Calculated properties

With r2SCAN, we obtain for the Rh2In2Sn (100) surface [#127] (10.6 Å film) a vacuum work function of 4.46 eV.
With r2SCAN+rVV10, we obtain for the (10-10) surface of TiCoSn [P63/mmc] (11.4 Å film) a vacuum work function of 4.93 eV.
Calculations on the rock-salt CeO (001) surface (7.4 Å film) with HSE06 yield a vacuum work function of 2.11 eV.
With PBEsol, we obtain for the (110) surface of TiMnRuAl [F-43m] (6.3 Å film) a vacuum work function of 4.61 eV.
With HSE12, we obtain for the (100) surface of Ti2Ni2CuAl5 [P4/mbm] (17.4 Å film) a vacuum work function of 4.45 eV.
Calculations on the Ti2ZnGe3 (010) surface [#38] (5.5 Å film) with PBEsol (remark: doubtful: the cells may differ in a second way, such as a distortion that only some of them made, so their differences needn't come from the stated change) yield a vacuum work function of 4.49 eV.
With PBEsol, we obtain for the Hf4NiSi (101) surface [#124] (8.0 Å film) a vacuum work function of 3.70 eV.
With MVS, we obtain for the (0001) surface of CuZnAs [P-3m1] (14.4 Å film) a vacuum work function of 5.40 eV.
With PBEsol, we obtain for the Heusler TaNi2Ga (110) surface (6.3 Å film) a vacuum work function of 4.57 eV.
Calculations on the Cu3Au-type PtCu3 (111) surface (4.2 Å film) with PBEsol yield a vacuum work function of 5.16 eV.
With HSE06, we obtain for the Hf5Ru4Ni (110) surface [#123] (4.5 Å film) a vacuum work function of 4.07 eV.
With LDA, we obtain for an isolated sheet of 1T-CoSe2 (1 layer) a vacuum work function of 5.52 eV.
Calculations on the MnGaSn (001) surface [#139] (18.3 Å film) with PBEsol+SOC yield a vacuum work function of 4.70 eV.
Calculations on an isolated sheet of CaTlTeI [#160] (3 layers) with LDA (remark: doubtful) yield a vacuum work function of 5.86 eV.
Calculations on the ZrCuSn (11-20) surface [#186] (4.4 Å film) with r2SCAN+D3(BJ)-ATM yield a vacuum work function of 4.25 eV.
Calculations on the (110) surface of Sc2HfPd3Ge3 [Amm2] (5.5 Å film) with PBEsol yield a vacuum work function of 3.97 eV.